First-principles data

When a free-standing (100) slab of polar orthorhombic (Pca21) HfO₂ with 6 cation layers (polar axis c, 1×2 cell, bare, doped with 1 Al for Hf and 1 interstitial H per 51 Å² cell, dopants in the second cation layer) is calculated with r²SCAN+rVV10 (remark: this method missed its lab check; includes a lasting rearrangement of the host; the doped film is only metastable with the dopants in the middle), the segregation energy E_seg relative to the slab centre (negative = favourable) is -0.874 eV per Al. We ran r²SCAN on r²SCAN+rVV10 geometries on a free-standing (001) slab of polar orthorhombic (Pca21) ZrO₂ with 6 cation layers (polar axis c, 1×2 cell, with 2 × (OH⁻ added on the positive face and H⁺ added on the negative face), doped with 1 Al for Zr and 1 interstitial H per 53 Å² cell, dopants in the outermost cation layer at the polarization's positive face) (remark: the same calculation in r2SCAN+rVV10 missed its lab check) and found that its segregation energy E_seg relative to the slab centre (negative = favourable) is -1.369 eV per Al.